tetragonal BaNi2P4 by PBE => average volume per atom 17.9 Å^3/atom